[CHGNet 0.3.0 (machine-learned potential)] B2Al4P5As in P3m1, +1.5% biaxial strain in the (0001) plane, other dimensions held (remark: without LO-TO splitting): top optical phonon = 636 cm⁻¹
[r2SCAN] HgAg2SiTe4 in I-42m, tetragonal: shear modulus (Hill average) = 14.47 GPa, Young's modulus (Hill average) = 39.17 GPa, elastic constant C11 = 56.79 GPa, elastic constant C12 = 37.50 GPa, elastic constant C13 = 39.04 GPa, elastic constant C33 = 55.71 GPa
[r²SCAN+rVV10] Pd3Nb3Ti3Zr2Hf in Cmm2, orthorhombic: volume = 17.6 Å³ per atom
[HSE06+D3(BJ)] Ga3Tl3S3Te2Se in P31m, trigonal: volume = 26.3 Å³ per atom